Relaxed structures from a DFT study of the reaction O-TaCl4* + AlHMe2 → O-TaHCl3* + AlMe2Cl (ligand swap with a co-reactant; following O-H* + TaCl5 → O-TaCl4* + HCl; the grafted Ta is bonded to one O and one OH of the surface) on α-cristobalite SiO2(101) with 4.9 single silanols per nm²

They can include metastable forms and reference structures, such as a clean host or a free molecule. Learned potentials proposed many of the starting structures, and made any amorphous part.

A slab (AlC2Cl4H22O64Si32Ta), relaxed in r2SCAN+rVV10 with the first 40 atoms held:
126
Lattice="12.8567 0 0 -2.0524 12.6918 0 0 0 27.5" pbc="T T F"
H 7.08 2.814 6
H 3.353 5.987 6
H -0.375 9.16 6
H 8.755 12.333 6
H 1.73 0.184 6.474
H 10.859 3.357 6.474
H 7.132 6.53 6.474
H 3.405 9.703 6.474
O 5.86 1.102 7.332
O 2.133 4.275 7.332
O 11.262 7.448 7.332
O 7.535 10.621 7.332
Si 6.589 2.542 7.355
Si 2.862 5.715 7.355
Si -0.866 8.888 7.355
Si 8.264 12.061 7.355
Si 2.254 0.295 7.843
O 9.267 0.518 7.773
Si 11.383 3.467 7.843
O 5.539 3.691 7.773
Si 7.656 6.64 7.843
O 1.812 6.864 7.773
Si 3.929 9.813 7.843
O 10.941 10.037 7.773
O 0 2.816 7.898
O 9.129 5.989 7.898
O 5.402 9.162 7.898
O 1.675 12.335 7.898
Si 5.232 0.017 8.345
O 2.383 1.84 8.29
Si 1.505 3.19 8.345
O 11.512 5.013 8.29
Si 10.634 6.363 8.345
O 7.785 8.186 8.29
Si 6.907 9.536 8.345
O 4.058 11.358 8.29
O 7.806 2.577 8.414
O 4.078 5.75 8.414
O 0.351 8.923 8.414
O 9.481 12.096 8.414
Si 9.103 1.714 8.863
O 10.405 2.672 8.865
Si 5.377 4.891 8.853
O 6.68 5.847 8.863
Si 1.654 8.063 8.85
O 2.949 9.028 8.862
Si 10.783 11.24 8.852
O -0.775 12.198 8.861
O 5.201 0.687 9.815
O 1.505 3.857 9.805
O 10.631 6.984 9.837
O 6.951 10.219 9.802
O 1.5 7.461 10.341
O 8.91 1.128 10.363
O 5.183 4.318 10.351
O 10.631 10.663 10.355
O 5.499 8.513 11.134
Si 0.82 3.655 11.243
Si 6.269 9.933 11.226
Si 4.548 0.498 11.274
O 0.022 2.244 11.254
O 9.222 5.349 11.337
Si 9.992 6.774 11.304
O 1.656 11.805 11.288
O -0.181 4.881 11.561
O 8.987 7.997 11.635
O 5.21 11.1 11.583
O 3.59 1.729 11.669
Si 9.371 1.314 11.911
Si 5.669 4.556 11.879
Si 1.969 7.739 11.868
Si 11.079 10.928 11.891
O 7.123 3.915 12.127
O 2.05 9.331 12.126
O 10.859 0.746 12.16
O 5.825 6.128 12.207
O 3.451 7.176 12.17
O -0.322 10.313 12.225
O -1.656 12.502 12.211
O 5.761 0.435 12.338
O 9.462 2.877 12.291
O 1.997 3.721 12.34
Si 5.018 7.512 12.323
Si 12.401 1.172 12.383
Si 8.664 4.275 12.428
O 11.168 6.844 12.417
O 7.413 9.968 12.364
Si 1.234 10.689 12.379
Si -0.362 5.977 12.743
Si 4.974 12.224 12.717
Si 3.306 2.884 12.781
O 0.915 6.972 12.827
Si 8.754 9.153 12.751
O 10.007 10.166 12.83
O 8.334 0.471 12.853
O 4.596 3.854 12.862
O 5.367 8.256 13.732
O -0.212 1.831 13.849
O 1.632 11.297 13.849
O 8.842 4.888 13.919
H 6.266 8.147 14.076
H 4.862 10.433 14.097
O 4.527 11.349 14.087
H 0.695 1.795 14.192
O 2.839 2.291 14.207
O -0.66 5.235 14.16
O 8.401 8.514 14.204
H -0.269 4.367 14.307
H 9.734 4.874 14.285
H -0.601 8.958 14.44
H 9.069 7.989 14.652
H 3.471 1.868 14.805
Cl 2.89 8.93 15.125
Cl 5.558 1.035 15.311
H -0.879 7.556 15.483
C -0.615 8.619 15.477
Ta 2.563 11.549 15.484
H -1.415 9.161 15.992
Al 1.067 8.866 16.432
Cl 2.879 0.115 16.474
H 1.378 10.566 16.453
Cl 3.973 11.08 17.261
H 1.623 7.07 18.132
C 1.495 8.156 18.183
H 2.419 8.577 18.581
H 0.698 8.35 18.906

A slab (AlC2Cl4H22O64Si32Ta), relaxed in r2SCAN+rVV10 with the first 40 atoms held:
126
Lattice="12.8567 0 0 -2.0524 12.6918 0 0 0 27.5" pbc="T T F"
H 7.08 2.814 6
H 3.353 5.987 6
H -0.375 9.16 6
H 8.755 12.333 6
H 1.73 0.184 6.474
H 10.859 3.357 6.474
H 7.132 6.53 6.474
H 3.405 9.703 6.474
O 5.86 1.102 7.332
O 2.133 4.275 7.332
O 11.262 7.448 7.332
O 7.535 10.621 7.332
Si 6.589 2.542 7.355
Si 2.862 5.715 7.355
Si -0.866 8.888 7.355
Si 8.264 12.061 7.355
Si 2.254 0.295 7.843
O 9.267 0.518 7.773
Si 11.383 3.467 7.843
O 5.539 3.691 7.773
Si 7.656 6.64 7.843
O 1.812 6.864 7.773
Si 3.929 9.813 7.843
O 10.941 10.037 7.773
O 0 2.816 7.898
O 9.129 5.989 7.898
O 5.402 9.162 7.898
O 1.675 12.335 7.898
Si 5.232 0.017 8.345
O 2.383 1.84 8.29
Si 1.505 3.19 8.345
O 11.512 5.013 8.29
Si 10.634 6.363 8.345
O 7.785 8.186 8.29
Si 6.907 9.536 8.345
O 4.058 11.358 8.29
O 7.806 2.577 8.414
O 4.078 5.75 8.414
O 0.351 8.923 8.414
O 9.481 12.096 8.414
Si 1.649 8.065 8.839
Si 9.103 1.715 8.863
O 10.406 2.67 8.866
Si 5.377 4.896 8.86
O 6.683 5.845 8.863
O 2.951 9.023 8.864
Si 10.785 11.237 8.852
O -0.776 12.2 8.86
O 5.225 0.676 9.821
O 1.494 3.83 9.824
O 10.625 6.991 9.831
O 6.996 10.183 9.813
O 1.436 7.462 10.317
O 10.659 10.634 10.346
O 8.894 1.143 10.367
O 5.178 4.381 10.382
O 5.495 8.51 11.162
Si 6.31 9.906 11.234
Si 4.554 0.486 11.269
O -0.006 2.248 11.297
Si 0.808 3.646 11.271
O 9.212 5.325 11.297
Si 9.967 6.762 11.286
O 1.647 11.802 11.27
O 5.255 11.108 11.5
O 3.611 1.73 11.646
O -0.164 4.891 11.592
O 8.945 7.969 11.622
Si 1.937 7.728 11.827
Si 9.355 1.32 11.916
Si 5.643 4.602 11.922
Si 11.079 10.908 11.888
O 3.403 7.101 12.055
O 2.076 9.32 12.092
O 10.834 0.734 12.152
O 7.098 3.96 12.158
O -1.668 12.489 12.172
O 9.42 2.877 12.325
O 5.77 6.161 12.34
Si 4.932 7.54 12.333
O -0.311 10.317 12.26
O 5.747 0.394 12.363
Si 12.377 1.144 12.395
O 1.983 3.672 12.38
Si 8.651 4.294 12.425
O 11.133 6.817 12.402
O 7.417 9.929 12.402
Si 1.251 10.672 12.353
Si 4.99 12.189 12.657
Si 3.311 2.855 12.783
Si -0.379 6.002 12.759
O 0.887 7.011 12.817
Si 8.771 9.103 12.78
O 9.997 10.156 12.81
O 8.316 0.465 12.851
O 4.579 3.849 12.881
O 5.127 8.416 13.692
O 1.738 11.264 13.818
O -0.275 1.716 13.894
O 8.833 4.967 13.892
H 4.928 10.306 13.939
O 4.566 11.226 13.98
H 0.63 1.804 14.218
O 2.913 2.184 14.204
O -0.671 5.326 14.2
O 8.676 8.446 14.248
H 9.723 4.991 14.264
H 8.328 7.555 14.335
H 5.005 7.954 14.569
H 3.608 1.769 14.732
H 0.073 4.981 14.706
H 2.281 5.586 14.719
Cl 2.302 8.837 15.23
Ta 2.769 11.256 15.401
Cl 5.456 0.804 15.507
C 2.284 5.609 15.813
H 4.839 7.226 15.803
H 2.627 4.631 16.164
H 1.257 5.745 16.17
Al 3.388 7.074 16.523
Cl 4.415 10.575 16.877
Cl 1.077 11.57 16.867
C 3.259 7.596 18.399
H 2.467 8.333 18.561
H 4.183 8.03 18.785
H 3.016 6.73 19.022

A slab (AlC2Cl4H22O64Si32Ta), relaxed in r2SCAN+rVV10 with the first 40 atoms held:
126
Lattice="12.8567 0 0 -2.0524 12.6918 0 0 0 27.5" pbc="T T F"
H 7.08 2.814 6
H 3.353 5.987 6
H -0.375 9.16 6
H 8.755 12.333 6
H 1.73 0.184 6.474
H 10.859 3.357 6.474
H 7.132 6.53 6.474
H 3.405 9.703 6.474
O 5.86 1.102 7.332
O 2.133 4.275 7.332
O 11.262 7.448 7.332
O 7.535 10.621 7.332
Si 6.589 2.542 7.355
Si 2.862 5.715 7.355
Si -0.866 8.888 7.355
Si 8.264 12.061 7.355
Si 2.254 0.294 7.843
O 9.266 0.518 7.774
Si 11.383 3.467 7.843
O 5.539 3.691 7.774
Si 7.656 6.64 7.843
O 1.812 6.864 7.774
Si 3.929 9.813 7.843
O 10.942 10.037 7.774
O 0 2.816 7.898
O 9.129 5.989 7.898
O 5.402 9.162 7.898
O 1.675 12.335 7.898
Si 5.232 0.017 8.345
O 2.383 1.84 8.29
Si 1.505 3.19 8.345
O 11.512 5.013 8.29
Si 10.634 6.363 8.345
O 7.785 8.186 8.29
Si 6.907 9.536 8.345
O 4.058 11.358 8.29
O 7.806 2.577 8.414
O 4.078 5.75 8.414
O 0.351 8.923 8.414
O 9.48 12.096 8.414
Si 1.646 8.063 8.846
Si 10.776 11.24 8.844
Si 9.106 1.719 8.853
O 10.409 2.674 8.863
Si 5.379 4.894 8.854
O 6.681 5.848 8.864
O 2.951 9.017 8.869
O -0.77 12.187 8.866
O 5.252 0.623 9.845
O 1.551 3.83 9.823
O 10.667 7.009 9.822
O 6.95 10.154 9.836
O 8.916 1.145 10.348
O 1.41 7.465 10.328
O 10.54 10.674 10.334
O 5.196 4.337 10.361
O 0.175 2.087 11.208
O 9.289 5.294 11.236
Si 4.674 0.378 11.33
Si 0.916 3.524 11.27
Si 10.043 6.726 11.279
O 5.539 8.474 11.266
Si 6.335 9.887 11.302
O 1.855 11.636 11.347
O -0.145 4.683 11.638
O 3.641 1.558 11.706
O 9.01 7.903 11.659
O 5.318 11.086 11.662
Si 1.95 7.594 11.842
Si 11.091 10.835 11.842
Si 9.455 1.327 11.866
Si 5.716 4.518 11.886
O -0.292 10.169 11.924
O 10.934 0.701 12.024
O 3.433 6.973 11.96
O 7.192 3.901 12.072
Si 12.47 1.066 12.34
O 9.575 2.887 12.269
O 5.813 6.072 12.325
Si 4.937 7.429 12.337
O 2.071 9.152 12.275
Si 1.225 10.516 12.309
O -1.592 12.382 12.28
O 5.862 0.4 12.42
O 2.084 3.555 12.385
Si 8.735 4.262 12.362
O 11.232 6.738 12.376
O 7.497 9.871 12.423
O 8.443 0.54 12.842
Si 3.411 2.733 12.801
O 4.691 3.718 12.847
Si -0.347 5.83 12.763
O 0.964 6.78 12.826
Si 8.836 9.04 12.807
O 10.086 10.065 12.83
Si 5.127 12.223 12.805
O -0.226 1.786 13.793
O 8.886 4.948 13.831
O 5.021 8.199 13.771
O 1.297 11.094 13.851
H 9.782 5.001 14.188
O -0.706 5.145 14.195
H 0.542 1.53 14.317
O 3.072 2.132 14.268
H -0.389 4.245 14.335
H 8.367 7.5 14.347
O 8.745 8.382 14.279
H 5.071 10.614 14.349
O 4.885 11.554 14.254
H 4.507 7.867 14.512
H 3.756 1.697 14.784
Cl -0.411 8.925 15.028
Ta 1.061 10.924 15.685
Cl -0.904 12.144 15.877
Cl 2.75 9.374 16.093
Cl 2.302 12.621 16.582
H 9.914 10.011 16.989
Al -0.697 8.817 17.286
H 0.402 10.174 17.301
H -0.258 6.356 17.678
H 1.278 7.217 17.664
C 10.39 9.437 17.786
C 0.242 7.275 18
H 9.738 8.588 18.012
H 10.416 10.068 18.678
H 0.243 7.272 19.093

A slab (Cl4H15O64Si32Ta), relaxed in r2SCAN+rVV10 with the first 40 atoms held:
116
Lattice="12.8567 0 0 -2.0524 12.6918 0 0 0 27.5" pbc="T T F"
H 7.08 2.814 6
H 3.353 5.987 6
H -0.375 9.16 6
H 8.755 12.333 6
H 1.73 0.184 6.474
H 10.859 3.357 6.474
H 7.132 6.53 6.474
H 3.405 9.703 6.474
O 5.86 1.102 7.332
O 2.133 4.275 7.332
O 11.262 7.448 7.332
O 7.535 10.621 7.332
Si 6.589 2.542 7.355
Si 2.862 5.715 7.355
Si -0.866 8.888 7.355
Si 8.264 12.061 7.355
Si 2.254 0.294 7.843
O 9.266 0.518 7.774
Si 11.383 3.467 7.843
O 5.539 3.691 7.774
Si 7.656 6.64 7.843
O 1.812 6.864 7.774
Si 3.929 9.813 7.843
O 10.942 10.037 7.774
O 0 2.816 7.898
O 9.129 5.989 7.898
O 5.402 9.162 7.898
O 1.675 12.335 7.898
Si 5.232 0.017 8.345
O 2.383 1.84 8.29
Si 1.505 3.19 8.345
O 11.512 5.013 8.29
Si 10.634 6.363 8.345
O 7.785 8.186 8.29
Si 6.907 9.536 8.345
O 4.058 11.358 8.29
O 7.806 2.577 8.414
O 4.078 5.75 8.414
O 0.351 8.923 8.414
O 9.48 12.096 8.414
Si 5.375 4.89 8.849
Si 1.654 8.063 8.846
Si 9.105 1.72 8.856
O 10.407 2.673 8.867
O 6.678 5.846 8.864
O 2.949 9.028 8.862
Si 10.785 11.236 8.86
O -0.776 12.199 8.861
O 5.226 0.685 9.817
O 1.475 3.861 9.806
O 10.648 6.999 9.826
O 6.932 10.194 9.816
O 5.164 4.293 10.335
O 1.503 7.453 10.331
O 8.905 1.16 10.364
O 10.663 10.655 10.368
Si 4.541 0.521 11.262
O 0.05 2.267 11.323
Si 0.819 3.693 11.268
O 9.16 5.42 11.313
Si 9.984 6.819 11.282
O 5.486 8.56 11.268
Si 6.272 9.97 11.262
O 1.658 11.824 11.279
O 3.579 1.755 11.619
O -0.187 4.912 11.596
O 8.99 8.064 11.567
O 5.233 11.181 11.558
Si 9.395 1.383 11.895
Si 5.673 4.535 11.853
Si 1.97 7.738 11.855
Si -1.762 10.922 11.914
O 10.858 0.766 12.135
O 7.131 3.888 12.071
O 2.091 9.336 12.084
O 5.832 6.112 12.152
O 3.435 7.135 12.17
O -1.666 12.501 12.211
O 9.495 2.945 12.277
O 2.03 3.774 12.329
O -0.29 10.342 12.28
O 5.728 0.47 12.367
Si 12.399 1.173 12.412
Si 8.656 4.319 12.394
O 11.137 6.847 12.411
Si 5 7.472 12.369
O 7.431 10.03 12.383
Si 1.276 10.688 12.361
Si 8.756 9.157 12.746
Si 5 12.318 12.672
O 8.337 0.576 12.848
Si 3.306 2.894 12.755
Si -0.369 6.023 12.776
O 0.891 7.039 12.82
O 4.623 3.831 12.861
O 10.029 10.148 12.853
O 5.405 8.045 13.839
O 1.786 11.266 13.823
O 12.553 1.755 13.911
O 8.903 4.875 13.898
H 8.745 5.805 14.094
O 4.643 11.517 14.107
H 0.585 1.966 14.225
O 2.843 2.241 14.159
O -0.469 5.358 14.24
O 8.487 8.39 14.153
H 11.616 4.82 14.44
H 7.549 8.303 14.373
H 4.688 8.252 14.457
H 3.486 1.765 14.704
H 5.386 11.321 14.696
Cl 2.751 8.852 15.223
Ta 2.74 11.209 15.448
Cl 5.108 0.837 15.703
Cl 4.535 10.872 16.944
Cl 1.008 11.195 16.888

A slab (Cl3H16O64Si32Ta), relaxed in r2SCAN+rVV10 with the first 40 atoms held:
116
Lattice="12.8567 0 0 -2.0524 12.6918 0 0 0 27.5" pbc="T T F"
H 7.08 2.814 6
H 3.353 5.987 6
H -0.375 9.16 6
H 8.755 12.333 6
H 1.73 0.184 6.474
H 10.859 3.357 6.474
H 7.132 6.53 6.474
H 3.405 9.703 6.474
O 5.86 1.102 7.332
O 2.133 4.275 7.332
O 11.262 7.448 7.332
O 7.535 10.621 7.332
Si 6.589 2.542 7.355
Si 2.862 5.715 7.355
Si -0.866 8.888 7.355
Si 8.264 12.061 7.355
Si 2.254 0.294 7.843
O 9.266 0.518 7.774
Si 11.383 3.467 7.843
O 5.539 3.691 7.774
Si 7.656 6.64 7.843
O 1.812 6.864 7.774
Si 3.929 9.813 7.843
O 10.942 10.037 7.774
O 0 2.816 7.898
O 9.129 5.989 7.898
O 5.402 9.162 7.898
O 1.675 12.335 7.898
Si 5.232 0.017 8.345
O 2.383 1.84 8.29
Si 1.505 3.19 8.345
O 11.512 5.013 8.29
Si 10.634 6.363 8.345
O 7.785 8.186 8.29
Si 6.907 9.536 8.345
O 4.058 11.358 8.29
O 7.806 2.577 8.414
O 4.078 5.75 8.414
O 0.351 8.923 8.414
O 9.48 12.096 8.414
Si 1.65 8.065 8.849
Si 10.775 11.237 8.849
Si 9.106 1.719 8.853
O 10.408 2.674 8.865
Si 5.378 4.895 8.853
O 6.681 5.847 8.863
O 2.951 9.023 8.865
O -0.773 12.187 8.866
O 5.256 0.626 9.845
O 1.512 3.821 9.831
O 10.675 7.002 9.822
O 6.957 10.177 9.82
O 1.455 7.49 10.344
O 10.542 10.649 10.334
O 8.909 1.151 10.352
O 5.182 4.346 10.359
O 5.507 8.509 11.236
Si 4.629 0.406 11.314
O 0.133 2.138 11.297
Si 0.882 3.574 11.296
O 9.243 5.338 11.261
Si 10.037 6.75 11.277
Si 6.306 9.917 11.263
O 1.764 11.694 11.318
O 9.011 7.951 11.61
O 5.285 11.122 11.592
O 3.64 1.625 11.669
O -0.139 4.77 11.659
Si 9.429 1.34 11.876
Si 5.71 4.536 11.88
Si 1.975 7.668 11.865
Si 11.07 10.827 11.85
O 3.453 7.053 12.046
O -0.315 10.164 11.982
O 10.894 0.695 12.059
O 7.177 3.894 12.053
O -1.632 12.383 12.245
O 9.547 2.898 12.281
O 5.84 6.095 12.302
O 2.097 9.239 12.262
Si 1.2 10.572 12.326
O 5.796 0.379 12.438
Si 12.43 1.067 12.384
O 2.071 3.599 12.39
Si 8.715 4.275 12.37
O 11.201 6.764 12.393
Si 4.983 7.46 12.362
O 7.462 9.923 12.39
O 8.387 0.559 12.837
Si 3.399 2.779 12.786
Si -0.333 5.916 12.8
O 0.949 6.901 12.838
Si 8.782 9.063 12.765
O 10.063 10.047 12.845
Si 5.09 12.227 12.753
O 4.682 3.76 12.854
O 5.23 8.103 13.838
O 1.27 11.189 13.845
O 12.528 1.668 13.883
O 8.973 4.866 13.862
H 8.76 5.787 14.049
H 4.954 9.016 13.994
O 4.93 11.358 14.123
H 0.534 1.917 14.231
O 3.063 2.134 14.237
O 8.542 8.314 14.189
O -0.493 5.294 14.279
H 11.536 4.846 14.476
H 7.625 8.307 14.486
H 3.769 1.713 14.738
H 4.617 11.804 14.916
H 1.363 9.424 15.379
Ta 1.014 11.084 15.701
Cl -1.181 11.567 15.693
Cl 2.66 12.664 16.153
Cl 1.13 10.23 17.84

A slab (AlC2Cl4H22O64Si32Ta), relaxed in r2SCAN+rVV10 with the first 40 atoms held:
126
Lattice="12.8567 0 0 -2.0524 12.6918 0 0 0 27.5" pbc="T T F"
H 7.08 2.814 6
H 3.353 5.987 6
H -0.375 9.16 6
H 8.755 12.333 6
H 1.73 0.184 6.474
H 10.859 3.357 6.474
H 7.132 6.53 6.474
H 3.405 9.703 6.474
O 5.86 1.102 7.332
O 2.133 4.275 7.332
O 11.262 7.448 7.332
O 7.535 10.621 7.332
Si 6.589 2.542 7.355
Si 2.862 5.715 7.355
Si -0.866 8.888 7.355
Si 8.264 12.061 7.355
Si 2.254 0.295 7.843
O 9.267 0.518 7.773
Si 11.383 3.467 7.843
O 5.539 3.691 7.773
Si 7.656 6.64 7.843
O 1.812 6.864 7.773
Si 3.929 9.813 7.843
O 10.941 10.037 7.773
O 0 2.816 7.898
O 9.129 5.989 7.898
O 5.402 9.162 7.898
O 1.675 12.335 7.898
Si 5.232 0.017 8.345
O 2.383 1.84 8.29
Si 1.505 3.19 8.345
O 11.512 5.013 8.29
Si 10.634 6.363 8.345
O 7.785 8.186 8.29
Si 6.907 9.536 8.345
O 4.058 11.358 8.29
O 7.806 2.577 8.414
O 4.078 5.75 8.414
O 0.351 8.923 8.414
O 9.481 12.096 8.414
Si 9.097 1.714 8.857
O 10.408 2.664 8.869
Si 5.383 4.896 8.85
O 6.683 5.85 8.864
Si 1.652 8.064 8.851
O 2.95 9.025 8.861
Si 10.782 11.236 8.861
O -0.777 12.2 8.861
O 5.205 0.684 9.821
O 1.474 3.798 9.839
O 10.656 7.012 9.818
O 6.99 10.21 9.799
O 8.82 1.139 10.343
O 1.492 7.46 10.34
O 5.219 4.349 10.365
O 10.648 10.657 10.367
O 5.528 8.486 11.113
Si 6.301 9.905 11.211
Si 4.575 0.451 11.284
Si 0.856 3.633 11.319
O 9.357 5.272 11.275
Si 10.032 6.747 11.277
O 1.665 11.776 11.269
O 0.099 2.216 11.463
O 5.234 11.075 11.523
O 8.95 7.903 11.614
O 3.62 1.673 11.738
O -0.13 4.86 11.658
O 10.842 0.627 11.925
Si 9.367 1.261 11.865
Si 5.758 4.587 11.878
Si 1.982 7.731 11.863
Si 11.08 10.872 11.92
O 7.218 3.965 12.108
O 3.466 7.15 12.126
O 2.089 9.319 12.127
O -0.3 10.292 12.245
O 9.502 2.808 12.305
O 5.856 6.147 12.269
Si 5.018 7.521 12.319
O -1.697 12.434 12.301
O 5.784 0.386 12.353
Si 12.311 1.08 12.44
O 2.101 3.738 12.357
Si 8.778 4.248 12.402
O 11.203 6.875 12.38
O 7.433 9.934 12.359
Si 1.257 10.671 12.382
Si 8.744 9.058 12.738
Si 5.008 12.167 12.684
O 8.357 0.421 12.84
Si 3.409 2.905 12.753
Si -0.35 6.009 12.792
O 0.945 6.982 12.844
O 10.023 10.039 12.822
O 4.719 3.82 12.852
O 5.309 8.329 13.712
O 1.711 11.28 13.831
O 8.999 4.921 13.864
O 12.18 1.574 13.959
H 4.951 10.328 14.002
O 4.591 11.241 14.022
H 6.194 8.214 14.094
H 9.902 4.899 14.214
O -0.733 5.366 14.224
O 8.35 8.374 14.162
O 3.046 2.358 14.282
H -0.097 2.244 14.372
H 2.863 5.638 14.445
H 8.778 7.547 14.405
H -0.147 4.677 14.608
H 3.715 1.748 14.687
H 0.641 3.427 15.025
Cl 2.694 8.886 15.272
Cl 5.313 0.831 15.431
C 2.964 5.224 15.452
Ta 2.721 11.184 15.455
Al 2.165 3.45 15.654
H 4.03 5.227 15.7
H 2.486 5.94 16.127
Cl 0.974 11.427 16.856
Cl 4.397 10.943 17.053
H 1.699 1.462 17.218
C 2.31 2.367 17.266
H 3.334 2.058 17.494
H 1.957 2.936 18.132

A slab (AlC2Cl4H22O64Si32Ta), relaxed in r2SCAN+rVV10 with the first 40 atoms held:
126
Lattice="12.8567 0 0 -2.0524 12.6918 0 0 0 27.5" pbc="T T F"
H 7.08 2.814 6
H 3.353 5.987 6
H -0.375 9.16 6
H 8.755 12.333 6
H 1.73 0.184 6.474
H 10.859 3.357 6.474
H 7.132 6.53 6.474
H 3.405 9.703 6.474
O 5.86 1.102 7.332
O 2.133 4.275 7.332
O 11.262 7.448 7.332
O 7.535 10.621 7.332
Si 6.589 2.542 7.355
Si 2.862 5.715 7.355
Si -0.866 8.888 7.355
Si 8.264 12.061 7.355
Si 2.254 0.295 7.843
O 9.267 0.518 7.773
Si 11.383 3.467 7.843
O 5.539 3.691 7.773
Si 7.656 6.64 7.843
O 1.812 6.864 7.773
Si 3.929 9.813 7.843
O 10.941 10.037 7.773
O 0 2.816 7.898
O 9.129 5.989 7.898
O 5.402 9.162 7.898
O 1.675 12.335 7.898
Si 5.232 0.017 8.345
O 2.383 1.84 8.29
Si 1.505 3.19 8.345
O 11.512 5.013 8.29
Si 10.634 6.363 8.345
O 7.785 8.186 8.29
Si 6.907 9.536 8.345
O 4.058 11.358 8.29
O 7.806 2.577 8.414
O 4.078 5.75 8.414
O 0.351 8.923 8.414
O 9.481 12.096 8.414
Si 10.774 11.239 8.847
Si 9.105 1.719 8.85
O 10.409 2.673 8.863
Si 5.38 4.893 8.851
O 6.681 5.849 8.862
Si 1.65 8.064 8.851
O 2.95 9.023 8.865
O -0.771 12.184 8.867
O 5.246 0.621 9.846
O 1.533 3.81 9.834
O 10.679 7.011 9.819
O 6.935 10.184 9.821
O 8.9 1.149 10.344
O 1.465 7.478 10.347
O 10.517 10.671 10.336
O 5.209 4.321 10.352
O 9.282 5.289 11.21
O 5.495 8.498 11.21
Si 4.637 0.402 11.323
O 0.145 2.101 11.264
Si 0.902 3.532 11.291
Si 10.031 6.723 11.262
Si 6.281 9.914 11.267
O 1.766 11.688 11.334
O -0.142 4.715 11.645
O 8.983 7.897 11.616
O 5.263 11.108 11.635
O 3.64 1.617 11.68
Si 9.429 1.327 11.864
Si 5.724 4.537 11.874
Si 1.961 7.649 11.878
O -0.341 10.16 11.947
Si 11.04 10.816 11.856
O 10.9 0.686 12.021
O 7.195 3.913 12.097
O 3.445 7.064 12.095
O 9.571 2.886 12.269
O 5.846 6.102 12.25
O 2.047 9.219 12.276
Si 1.169 10.561 12.311
O -1.65 12.359 12.309
O 5.808 0.387 12.434
Si 12.431 1.057 12.369
O 2.071 3.576 12.405
Si 8.744 4.268 12.356
O 11.198 6.749 12.382
Si 4.985 7.463 12.353
O 7.45 9.9 12.384
O 8.396 0.559 12.833
Si 3.415 2.771 12.802
O 4.685 3.771 12.842
Si -0.355 5.869 12.762
O 0.937 6.838 12.827
Si 8.754 9.025 12.757
O 10.031 10.016 12.83
Si 5.092 12.229 12.799
O -0.275 1.756 13.829
O 8.955 4.978 13.81
O 5.162 8.16 13.813
O 1.235 11.161 13.844
H 9.85 4.919 14.172
O -0.72 5.194 14.199
H 6.057 8.176 14.177
O 8.418 8.306 14.177
O 3.126 2.146 14.266
H 8.717 7.395 14.286
H 4.772 10.605 14.315
O 4.941 11.551 14.255
H 0.343 1.349 14.447
H -0.294 4.357 14.413
H 3.85 1.782 14.781
Cl -0.469 8.997 15.075
Ta 1.072 10.973 15.685
Cl 2.751 9.411 15.96
Cl -0.888 12.205 15.974
Cl 2.349 12.648 16.565
Al -0.567 8.812 17.345
H 0.482 10.206 17.324
H 1.404 7.162 17.442
H 10.21 10.307 17.58
H -0.136 6.35 17.706
H 9.792 8.603 17.684
C 0.434 7.257 17.932
C 10.537 9.348 17.981
H 0.602 7.264 19.012
H 10.505 9.411 19.072
